First-principles data

Compound	System	Functional	d(W–H) [angstrom]	Minimum W–W bond length [angstrom]	Maximum W–W bond length [angstrom]
clean W(110)	surface W atom (bonded to H and 10 W; level with the adsorbate-free surface's top heavy atom) beside intact adsorbed acetone, adsorbate coverage of 0.88 per nm²	r2SCAN+rVV10	2.19	2.68	3.18